Ta segregated at the Σ9 (221)[1-10] symmetric tilt grain boundary in fcc Rh, substituted for Rh where the boundary is most open, one solute atom per 0.87 nm² of grain boundary by r2SCAN (remark: this method missed its lab check) => E_seg vs. substitutional solute in bulk Rh (E_seg < 0: segregation favored) 0.06 eV
a-SiO2 (4.1 F/nm²), Cl atom (bonded to Zr; one of 4 alike) of intact adsorbed ZrCl4, surface coverage 0.69 nm⁻² by HSE06 ΔSCF on r2SCAN+rVV10 geometries (remark: not checked against measurements; one small patch, and a learned potential made the glass; the surface is metastable, as it has a lower form) => Cl 2p3/2 XPS chemical shift referenced to the Cl atom bonded to Zr in the free ZrCl4 molecule -0.78 eV